DFT results

Task: estimate the r²SCANh result for MgHfN2 [P3m1] (-0.5% biaxial strain in the (11-20) plane).
Answer: computed minimum direct band gap 4.413 eV

Q: What does PBE0-1/3 give for K2AuCuTe2 [C2/m]?
A: The computed minimum direct band gap is 3.417 eV and the median of the optical transition energies is 6.217 eV.

Q: What does r²SCAN+D3(BJ) give for C6F4Br2 [P21/c]?
A: The computed minimum direct band gap is 3.515 eV.

Q: What does optB88-vdW give for Hf2GeSiO8 [I-4]?
A: The computed minimum direct band gap is 4.669 eV.

Task: estimate the HSE06+D3 result for C2H8BrNOGe [P-1] (at 4.5 GPa).
Answer: computed minimum direct band gap 5.141 eV

Q: What does GGA-PBEsol give for Cs3NbO4 [Imm2] (+1.5% (001) biaxial strain, out-of-plane dimension fixed)?
A: The computed minimum direct band gap is 3.443 eV.

Q: What does r²SCANh give for Rb2MgCdF6 [Fm-3m] (under biaxial strain of -1% in the (001) plane)?
A: The computed minimum direct band gap is 6.977 eV.

Q: What does r²SCAN give for CdHfO3 [I4/mcm]?
A: The computed minimum direct band gap is 1.758 eV.

Q: What does DD-r²SCANH give for HgSiCl6 [R-3]?
A: The computed minimum direct band gap is 3.614 eV.

Task: estimate the GW (G0W0 from r²SCAN) result for ZnTe [P6422] (-3.6% (11-20) biaxial strain, out-of-plane dimension fixed).
Answer: computed minimum direct band gap 1.645 eV
When unstrained ZnTe (F-43m) is measured, the band gap is 2.2 eV (approximate).

Task: estimate the r²SCANh result for HfTiS3Se [Cm].
Answer: computed minimum direct band gap 0.971 eV

Q: What does r²SCAN give for Hg3Zn2S5 [I-4m2] (+0.5% uniaxial strain along [001])?
A: The computed minimum direct band gap is 0.609 eV.